Calculated properties

[GGA-PBEsol] hydroxylated (101) face of α-cristobalite SiO2 with 4.9 OH nm⁻² present as single silanols, band of the wag of OH2 bonded to Mg (mixed with the rock of OH2 bonded to Mg; skeletal bend at Si bonded to four O; one mode per cell) at the reacting site before the step Mg-O-H* + HfCl4 → Mg-O-HfCl3* + HCl (earlier: MgCp2 binds at O-H and loses Cp as CpH, then H2O replaces the grafted group's Cp with OH, releasing CpH), in-plane cell area of 1.6 nm² (remark: not checked against measurements; other bonds also changed, which the equation doesn't show): infrared intensity (per cell, field normal to the surface) = 89 km/mol
[binary-encounter-Bethe (BEB) theory on G0W0 levels//ωB97X-D3(BJ)] gaseous BMe(OiPr), name: isopropoxo(methyl)boron (remark: this method missed its lab check): peak total electron-impact ionization cross section = 15.5 Å²
[optB88-vdW//rev-vdW-DF2] NH2NH on Rh(100) (remark: the same calculation in rev-vdW-DF2 missed its lab check): formation energy (against NH3(g) and H2(g)) = 0.35 eV
[r2SCAN with semicore states] amorphous In-Ga-Zn oxide (In:Ga:Zn = 3:2:1), O atom (bonded to 4 In at 2.15 to 2.56 Å), defect-free, quenched sample 3 (remark: such values missed their lab check; a learned potential made the glass): quadrupole coupling C_Q of ¹⁷O = 3.62 MHz
[RPBE] gallium antimonide GaSb [F-43m, #216], uniaxial strain ⊥ (110), zero transverse strain: true tensile stress (at 18% tensile strain) = 7.84 GPa, true tensile stress (at 21% tensile strain) = 8.15 GPa, true tensile stress (at 24% tensile strain) = 8.20 GPa, true tensile stress (at 27% tensile strain) = 8.09 GPa, true tensile stress (at 30% tensile strain) = 7.85 GPa
[optB88-vdW on rev-vdW-DF2 geometries] bare tetragonal SrTiO3(001), SrO-ended, ordered monolayer of the phosphonic acid C4H11O3P (R-PO(OH)2 → RPO3H* + H*, R = butyl, H* on a surface anion), 3.3 molecules/nm², 1 per cell (remark: not checked against measurements; protons moved, so the layer isn't quite the equation's product): reaction energy per molecule (from the uncoated surface and the gas, negative if favourable) = -3.44 eV
[r²SCAN] zirconium carbide ZrC [Fm-3m, #225], fluorine trapped by the carbon vacancy, relative to the defect-free crystal, F adjacent to 6 Zr, HF as F source and H2 as by-product, pure C as reservoir for the removed C (remark: not checked against measurements): solution energy (without zero-point energy) = -1.20 eV, solution energy (with zero-point energy) = -1.27 eV
[ωB97M-V//ωB97X-D3(BJ) (ωB97X-V for some structures)] the gas-phase protolysis ReCl5 + (CH3)3CNH2 → Re((CH3)3CNH)Cl4 + HCl (remark: this method missed its lab check on activation energies; strong spin-orbit coupling is left out): activation enthalpy at 298 K (from separated reactants, triplet path) = 0.3 kJ/mol
[rev-vdW-DF2//r2SCAN+rVV10] diamond(111), with one H on each top C atom, after replacing 18.3 H per nm² by F, reaction H(surface) + 1/2 F2(g) → F(surface) + 1/2 H2(g), 0.88 nm² cell (remark: r2SCAN+rVV10 missed its lab check on metals): mean reaction energy (from zero up to this coverage) = -1.58 eV
[HSE] wurtzite ZnO [P63mc], Sn on Zn's site next to interstitial H, net spin 1 μB at charge +2 and 0 μB at charge +1 (remark: one charge is never the lowest (negative U); the pair isn't bound at some charges; such values missed their lab check): relaxation energy (charge +2, from the geometry of charge +1) = 0.84 eV, Huang Rhys factor (charge +2, from the geometry of charge +1) = 27, effective phonon energy (charge +2, along the +2/+1 configuration coordinate) = 26 meV, relaxation energy (charge +1, from the geometry of charge +2) = 0.88 eV, Huang Rhys factor (charge +1, from the geometry of charge +2) = 27, effective phonon energy (charge +1, along the +2/+1 configuration coordinate) = 29 meV
[r2SCAN ΔSCF on r2SCAN+rVV10 geometries] AlN(0001) with 75% F coverage relative to the top-layer Al sites, surface Al atom (bonded to 3 N, and to O of the adsorbate; 1.8 Å below the adsorbate-free surface's top heavy atom; one of 2 alike) beside intact adsorbed MoO2Cl2, surface coverage 1.00 nm⁻² (remark: its lab check passed, but had no case like this; the slab has an unscreened polarization field; a bond of the surface opens): final-state (screening) part of the Al 2p3/2 shift (relative to the substrate's own line) = 0.12 eV
[HSE] cubic Y2O3, complex of an aluminum substitutional on yttrium and a zirconium substitutional on yttrium, minimum-energy configuration at every charge state (remark: the supercell may bias an open shell's anisotropy; unreliable, as a carrier is only weakly bound; not checked against measurements): change in formation energy at a hydrostatic volume change of -1.5% (charge 0) = -197 meV, change in formation energy at a hydrostatic volume change of +1.5% (charge 0) = 174 meV, change in formation energy at -2% biaxial strain in the (001) plane in the most favourable orientation (charge 0) = -421 meV, change in formation energy at +2% biaxial strain in the (001) plane in the most favourable orientation (charge 0) = 50 meV, change in formation energy at -1% strain under uniaxial stress along [110] in the most favourable orientation (charge 0) = -132 meV, change in formation energy at +1% strain under uniaxial stress along [110] in the most favourable orientation (charge 0) = -35 meV
[GGA-PBEsol] Al [Fm-3m, #225], substitutional Mn on the Al site at the 1/2⟨110⟩ 60° dislocation, slip vector 1/2⟨110⟩ on (111), line sense along ⟨110⟩, one defect per 8.5 Å of dislocation length: distance from Mn to its nearest atom (in the bulk) = 2.74 Å, Löwdin charge of Mn (in the bulk) = 0.53 e, Hirshfeld moment of Mn (in the bulk) = 1.66 μB
[GGA-PBEsol] hydroxylated α-Al2O3(1-102), with 4.1 terminal OH and 4.1 bridging OH per nm², band of the rock of CH3 bonded to Si (the highest in wavenumber of 3 such; 3 modes per cell) at the reacting site after the step O-H* + SiMe3(NMe2) → O-SiMe3* + HNMe2, 1.2 nm² cell (remark: not checked against measurements; the product may have lower forms): infrared intensity (per cell, field normal to the surface) = 17 km/mol
[rev-vdW-DF2] bare tetragonal W2N(001), of the β-Mo2N type, ordered monolayer of the thiol C10H5F17S (R-SH → RS* + ½ H2, R = 1H,1H,2H,2H-perfluorodecyl), 2.73 molecules per nm², 1 per cell (remark: this kind of calculation missed its lab check): monolayer thickness (from the uncoated surface's top atom to the molecules', not counting H) = 11.8 Å
[RPBE + transition-state theory with a kT/h prefactor] Si dangling bond with two Si and one O back bonds near the Si(001)/Al2O3 interface, 0.6 Å into the Si from interface 2, the lower (001) face of Si against Al2O3, total charge 0, reaction: Si-H + H2O → Si-OH + H2 (remark: one path at one site in one model; not checked against measurements): log10 of the zero-point-corrected forward rate per second (at 125 °C) = -0.1, log10 of the zero-point-corrected forward rate per second (at 400 °C) = 5.5, log10 of the zero-point-corrected reverse rate per second (at 125 °C) = -4.6, log10 of the zero-point-corrected reverse rate per second (at 400 °C) = 2.8